Simulation summary

trigonal GaSiAsTe (P3m1, no. 156) by r²SCAN+rVV10 and r²SCAN → Fröhlich coupling constant α for holes 0.129, Eb (hole polaron) 3.8 meV, polaron mass for holes 0.24 m0, average ħω_LO 29 meV
monoclinic AlTaO4 (aluminum tantalate) (C2/m, no. 12), at a temperature of 300 K by DFT-r2SCAN → cubic anharmonic force as a percentage of the harmonic force at classical thermal displacements 12, percentage contribution of four-phonon processes to the scattering of heat-carrying phonons 3, wave-like tunneling share of κL in percent 2
tetragonal AlNb5P2 (I4/mcm, no. 140) by DFT-r2SCAN → SC gap 0.26 meV, relative spread of the superconducting gap 33 %, London penetration length 60 nm, coherence length in the superconducting state 250 nm, phonon-enhanced Sommerfeld coefficient 13 mJ/(K² mol of formula units), Fermi-level density of states g(EF) summed over spin 0.47 per eV per atom
orthorhombic HoPS (Pnma, no. 62) by DFT-r2SCAN → volume 20 A^3/atom
orthorhombic SnO2 (tin dioxide) (Pbcn, no. 60) by DFT-r2SCAN → specific heat c at T = 300 K 0.370 J/(g K)
tetragonal YLaS2F2 (P4mm, no. 99) by DFT-r2SCAN → average ħω_LO 43 meV
tetragonal PtRuZr2Sb2 (I-42d, no. 122), at a temperature of 600 K by DFT-r2SCAN → phonon thermal conductivity (κph) 5.5 W/mK, monoisotopic lattice thermal conductivity 5.6 W/mK, phonon thermal conductivity κph in grains of size 100 nm 3.8 W/mK, lattice thermal diffusivity 2.9 mm²/s, CV per unit volume 1.92 MJ/(m³ K), anharmonic phonon linewidth as a percentage of phonon frequency (weighted by heat capacity) 0.82
orthorhombic Nd2WO6 (neodymium oxytungstate) (P2_12_12_1, no. 19), at a temperature of 300 K by DFT-r2SCAN → phonon frequency below which 50% of the heat is carried for a grain size of 100 nm 48 1/cm, phonon frequency below which 90% of the heat is carried for a grain size of 100 nm 137 1/cm
orthorhombic Al2BaTe4 (Cccm, no. 66), p-type conduction by HSE06+SOC → Seebeck coefficient (1e+18 cm⁻³ doping, 600 K) 616 μV/K, Seebeck coefficient (1e+19 cm⁻³ doping, 600 K) 418 μV/K, Seebeck coefficient (1e+20 cm⁻³ doping, 600 K) 231 μV/K, Seebeck coefficient (1e+21 cm⁻³ doping, 600 K) 81 μV/K
NaBaScSi2O7 (P21/m), electrons by r²SCAN+SOC → peak thermoelectric power factor per relaxation time at 300 K for a thermopower magnitude of 100 μV/K or more 3.1 ×10¹⁰ W/(m K² s), peak thermoelectric power factor per relaxation time at 600 K for a thermopower magnitude of 100 μV/K or more 10 ×10¹⁰ W/(m K² s)
Ba3Cr2SbO9 (Ama2) by r²SCAN+U (remark: has imaginary modes; may be too low, without LO-TO splitting) → highest lattice vibrational frequency 762 1/cm
monoclinic SiP2O7 (silicon pyrophosphate) (P2_1/c, no. 14), at a temperature of 600 K by DFT-r2SCAN → median heat-carrier MFP 26 nm, median vg of heat-carrying phonons 5.0 km s⁻¹, median relaxation time of heat-carrying phonons 4.2 ps